ordered In0.25Ga0.25Al0.5P (P3m1) by PBEsol => lattice constant a 3.921 Å, lattice constant c 12.94 Å, density 3.493 g/cm³, mean distance to the nearest neighbour 2.384 Å, shortest distance from Al to its first shell of neighbours 2.359 Å, longest distance from Al to its first shell of neighbours 2.389 Å
Ti5MoN6 (C2/m) by r2SCAN => lattice constant a 9.497 Å, lattice constant b 4.257 Å, lattice constant c 6.020 Å, density 6.033 g/cm³, mean distance to the nearest neighbour 2.097 Å, β of the conventional cell 108.5 °
CoNbO4 (Cmmm) by PBEsol => lattice constant a 6.331 Å, lattice constant b 6.404 Å, lattice constant c 2.971 Å, density 5.952 g/cm³, mean distance to the nearest neighbour 1.907 Å, shortest distance from Co to its first shell of neighbours 1.887 Å
GaAl3 (C2/m), -1.5% biaxial strain in the (001) plane by PBE => lattice constant a 9.483 Å, lattice constant b 2.892 Å, lattice constant c 4.991 Å, density 3.708 g/cm³, mean distance to the nearest neighbour 2.849 Å, shortest distance from Al to its first shell of neighbours 2.846 Å